Q: What does r²SCAN give for Zr<sub>2</sub>ZnN [Cmcm]?
A: The perceptual lightness L* is 78, the CIELAB a* (+ red, − green) is 3, the CIELAB yellow-blue coordinate b* is 1 and the CIELAB chroma C* is 3.

Q: What does r²SCAN give for CaPd<sub>4</sub>AlSn<sub>2</sub> [R-3m]?
A: The perceptual lightness L* is 79, the CIELAB a* (+ red, − green) is 6, the CIELAB yellow-blue coordinate b* is 15 and the CIELAB chroma C* is 16.

Task: estimate the r2SCAN+rVV10 result for Zr2SbSe2 [R-3m].
Answer: perceptual lightness L* 68, CIELAB a* (+ red, − green) -1, CIELAB yellow-blue coordinate b* 1 and CIELAB chroma C* 2

Q: What does r²SCAN give for HfZrPt<sub>2</sub>Cu<sub>2</sub>In<sub>2</sub> [P-4m2]?
A: The perceptual lightness L* is 72, the CIELAB a* (+ red, − green) is 3, the CIELAB yellow-blue coordinate b* is 2 and the CIELAB chroma C* is 4.

Q: What does r²SCAN give for CaNiRhP2 [I4/mmm]?
A: The perceptual lightness L* is 77, the CIELAB a* (+ red, − green) is 3, the CIELAB yellow-blue coordinate b* is 6 and the CIELAB chroma C* is 7.

Q: What does r²SCAN give for YMnC2 [Amm2]?
A: The perceptual lightness L* is 71, the CIELAB a* (+ red, − green) is -3, the CIELAB yellow-blue coordinate b* is 4 and the CIELAB chroma C* is 5.

Q: What does r²SCAN give for ZrPdCuAl [P-6m2]?
A: The perceptual lightness L* is 74, the CIELAB a* (+ red, − green) is -1, the CIELAB yellow-blue coordinate b* is 1 and the CIELAB chroma C* is 2.

Task: estimate the r²SCAN result for Ti6NiC4 [Cmcm].
Answer: perceptual lightness L* 73, CIELAB a* (+ red, − green) -1, CIELAB yellow-blue coordinate b* -2 and CIELAB chroma C* 2

Task: estimate the r²SCAN result for LaCoRuSi<sub>2</sub> [I-4m2].
Answer: perceptual lightness L* 72, CIELAB a* (+ red, − green) 3, CIELAB yellow-blue coordinate b* -1 and CIELAB chroma C* 4

Task: estimate the r²SCAN result for Mg<sub>14</sub>GaBi [P-6m2].
Answer: perceptual lightness L* 94, CIELAB a* (+ red, − green) 0.00, CIELAB yellow-blue coordinate b* 0.00 and CIELAB chroma C* 0.00

Q: What does r²SCAN give for Ca2Ag3Al2 [C2/m]?
A: The perceptual lightness L* is 81, the CIELAB a* (+ red, − green) is 4, the CIELAB yellow-blue coordinate b* is 2 and the CIELAB chroma C* is 4.

Q: What does r²SCAN give for Ba<sub>2</sub>PdPtCu<sub>6</sub> [R-3m]?
A: The perceptual lightness L* is 79, the CIELAB a* (+ red, − green) is 6, the CIELAB yellow-blue coordinate b* is 5 and the CIELAB chroma C* is 7.